Simulation summary

We ran r2SCAN+D3(BJ) on Sr2ZnTe2F2 (P-4m2, tetragonal) and found that its electron band mass is 0.26 m_0.
We ran r²SCAN on MgZnS2 (I-42d, tetragonal) and found that its average κL at 300 K is 14.13 W/mK, its phonon thermal conductivity perpendicular to the c-axis at 300 K is 13.80 W/mK, its κL,c(300 K) is 14.79 W/mK and its κl,avg (300 K, no isotope scattering) is 14.60 W/mK.
We ran AM05 on CsLiCdTeSe (C2221) and found that its ΔHf is -0.94 eV atom⁻¹.
We ran PET-OMat-S (machine-learned potential) on W2InSi3 (P4mm, tetragonal) and found that its elastic constant C44 is 121.8 GPa, its Hill-averaged Poisson ratio is 0.217, its longitudinal sound speed in the polycrystalline material is 5.444 km/s, its transverse elastic wave velocity in the polycrystal is 3.273 km/s and its Debye temperature ΘD from the average sound velocity is 433.0 K.
We ran r²SCAN on Ba3As2P4N8O6 (P-1, triclinic) (+1.2% uniaxial strain along [001]) and found that its calculated energy band gap is 4.26 eV.
When Lu2AlInO6 (P21/c, monoclinic) is calculated with MACE-MPA-0+D3(BJ) (machine-learned potential) (remark: without LO-TO splitting), the highest-frequency Γ mode without LO–TO splitting is 656 1/cm.
We ran r²SCAN on CaYZn2Ge2 (P-3m1, trigonal) and found that its lowest optical-branch frequency at the BZ center (negative for an imaginary mode) is 82.24 1/cm.
We ran HSE on La2Ni3Ge (P-6m2, hexagonal) and found that its ΔHf is -0.50 eV atom⁻¹.